DFT results

[r²SCAN] Sn2ZrPtS4Se4, sheet (remark: doubtful: the cell and its end members may not have kept one structure): E_mix (reference: SnPtS2Se2 and SnZrS2Se2 sheets of the same type) = 34.53 meV atom⁻¹